Computed values

HSE06 predicts that SrMnSn intermetallic (space group P4/nmm) (on the lattice of BaMnSn) has a largest spin moment on one atom of 4.391 μB.

HSE06 gives the indium titanium aluminum arsenide In3Ti3AlAs7 (space group R3m) a largest spin moment on one atom of 1.243 μB.

HSEsol gives Cs2SrMnBr6 (space group Fm-3m) a largest spin moment on one atom of 4.631 μB.

rMGGAC gives MnHg5Se2Te4 (space group P3m1) (remark: not the ground state) a largest spin moment on one atom of 4.474 μB.